PbSnTe₂ [Amm2], nanosheet, 1 layer
functional: rev-vdW-DF2
remark: doubtful
electron affinity: 3.41 eV

(010) HfSr₂Te₄ surface [Pbam], 6.6 Å film
functional: r2SCAN meta-GGA
electron affinity: 3.67 eV

WSnF5 [C2/c], (100) surface, 8.4 Å film
functional: r²SCAN+SOC
electron affinity: 4.16 eV

Br₄CdGe [C2/m], nanosheet, 2 layers
functional: N12
electron affinity: 3.71 eV

(001) Ba₂Li₃N₄Nb surface [C2/c], 14.3 Å film
functional: optB88-vdW
electron affinity: 1.72 eV

(010) Be₂CdSe₃ surface [Fdd2], 17.4 Å film
functional: PBEsol+D3
electron affinity: 3.40 eV

(100) orthorhombic LaO₃Yb surface [Pnma], 12.0 Å film
functional: r2SCAN meta-GGA
remark: 4f levels left out
electron affinity: 1.85 eV

(112̄0) BeMgTe₃Zn surface [P3m1], 6.4 Å film
functional: DFT (PBEsol)
electron affinity: 3.85 eV

Br₂FY, neutral vacancy on the F sublattice in a sheet, 36-atom cell
functional: r²SCAN+rVV10
electron affinity: 3.51 eV

AlInS₃, P substitutional on S (site 1 of 3) in a sheet, 1 in 24
functional: GAM
remark: doubtful
electron affinity: 5.53 eV

(010) double perovskite La₂NiO₆Ti surface, 8.3 Å film
functional: HSE06 hybrid DFT
electron affinity: 2.52 eV

(100) AsCd₄ISe₂ surface [I4̄2m], 6.2 Å film
functional: DFT-LDA
electron affinity: 4.06 eV

Rb3RhH6 [Fm-3m], (110) surface, 12.2 Å film
functional: optB86b-vdW
electron affinity: 2.07 eV

(100) AlAs₅Ga₂In₂ surface [I4̄m2], 4.1 Å film
functional: HSE06 hybrid DFT
electron affinity: 3.55 eV

(101̄0) S₅SeZn₆ surface [P31m], 17.2 Å film
functional: DFT (PBEsol)
electron affinity: 3.71 eV

(0001) MgPSn surface [R3̄m], 9.1 Å film
functional: HSE06 hybrid DFT
electron affinity: 2.67 eV

(100) BaBiHMg surface [P4/nmm], 7.1 Å film
functional: DFT-LDA
electron affinity: 3.06 eV

InNiO3 [R3c], (11-20) surface, 5.2 Å film
functional: r²SCAN+rVV10
electron affinity: 6.00 eV

(112̄0) Cd₂S₂TeZn surface [P3m1], 4.1 Å film
functional: HSE03+SOC
electron affinity: 3.32 eV

Br₆CdMn₂, neutral vacancy on the Mn sublattice in a sheet, 36-atom cell
functional: HSEsol
electron affinity: 6.60 eV

S₂Se₄Zr₃ [C2/m], nanosheet, 3 layers
functional: vdW-DF
electron affinity: 5.22 eV

F₂NbS₂ [P1̄], nanosheet, 2 layers
functional: DFT-LDA
electron affinity: 3.94 eV

ZrSe2I2, Hf substituting for Zr in a sheet, 25% Hf
functional: DFT-LDA
electron affinity: 4.70 eV

(100) MgNaSb surface [P4/nmm], 11.5 Å film
functional: r2SCAN meta-GGA
electron affinity: 3.03 eV